First-principles data

CuZrSiP [P4/nmm] by TPSS -> density of states within about 0.4 eV of the Fermi level 0.192 states/eV per atom
ordered AgInSe0.5S0.5Te [R3m], periodic 2/2 multilayer by DFT-PBEsol -> density of states within about 0.4 eV of the Fermi level 0.308 states/eV per atom
Ni3Pd3Cd2 [P-3m1], 2 + 2 superlattice by DFT (r2SCAN) -> density of states within about 0.4 eV of the Fermi level 0.615 states/eV per atom, spin polarisation near the Fermi level -38.75 %, largest spin moment on one atom 0.715 μB
VNbTe4 [P-3m1], periodic 3/3 multilayer by r2SCAN+D3(BJ) -> density of states within about 0.4 eV of the Fermi level 0.625 states/eV per atom, spin polarisation near the Fermi level 39.52 %, largest spin moment on one atom 1.578 μB
Ir3Co3Sc2B4 [P6/mmm], periodic 1/1 multilayer by LDA (VWN) -> density of states within about 0.4 eV of the Fermi level 0.592 states/eV per atom, largest spin moment on one atom 0.000 μB
SnAgPd2 [Fm-3m] by DFT-PBEsol -> density of states within about 0.4 eV of the Fermi level 0.389 states/eV per atom
NbMoSe4 [R3m], 1 + 1 superlattice by rev-vdW-DF2 -> density of states within about 0.4 eV of the Fermi level 0.416 states/eV per atom
Ga2Al2CoFe2 [Fmmm], periodic 1/1 multilayer by DFT (LDA) (remark: doubtful: the average over energy may be far from the value at the Fermi level itself, and can even change the other way) -> density of states within about 0.4 eV of the Fermi level 0.659 states/eV per atom